When Ba1 F2 [No. 225] (C1 fluorite lattice, fully relaxed shear along [11-2] on the (111) plane) is calculated with r2SCAN, the strain energy (at 1.4% shear strain) is 0.3 meV/atom, the strain energy (at 3.5% shear strain) is 1.9 meV/atom, the strain energy (at 7% shear strain) is 7.7 meV/atom, the strain energy (at 10.5% shear strain) is 17.3 meV/atom, the strain energy (at 14% shear strain) is 30.8 meV/atom and the strain energy (at 17.5% shear strain) is 48.3 meV/atom. We ran r2SCAN on CoAl [Pm-3m] (in shear on (001) along [100], other stresses relaxed) (remark: run without spin, though a magnetic state lies lower at the highest stress) and found that its strain energy (at 1.4% shear strain) is 1.1 meV/atom, its strain energy (at 3.5% shear strain) is 7.0 meV/atom, its strain energy (at 7% shear strain) is 28.0 meV/atom, its strain energy (at 10.5% shear strain) is 62.4 meV/atom, its strain energy (at 14% shear strain) is 109.0 meV/atom and its strain energy (at 17.5% shear strain) is 166.6 meV/atom.